First-principles data

hexagonal CuS (space group P63mc, hexagonal); r²SCAN; average atomic basin volume of copper from Bader analysis 12.6 Å³; average atomic basin volume of sulfur from Bader analysis 21.9 Å³